AgLaO3 (#167) / r2SCAN / Ag 4d orbital occupancy per atom: 9.1 / DOS-weighted average of E − EF over occupied Ag 4d states: -4.73 eV / La 5d orbital occupancy per atom: 1.1 / DOS-weighted average of E − EF over occupied La 5d states: -3.48 eV / La 4f orbital occupancy per atom: 0.2 / DOS-weighted average of E − EF over occupied La 4f states: -2.73 eV
C36H34CoN2O6 (#2) / r²SCAN+rVV10 / elastic modulus c24: -0.6 GPa / elastic modulus c25: 0.1 GPa / elastic modulus c26: 2.9 GPa / elastic modulus c34: 12.5 GPa / elastic modulus c35: 10.5 GPa / elastic modulus c36: 6.5 GPa
C10H12F6O6 (#4) / r²SCAN+rVV10 / V/N: 8.9 Å³/atom
C30H22Cl4CuN8O4 (P-1) / r²SCAN+rVV10 / Weiss constant θ: -0.37 K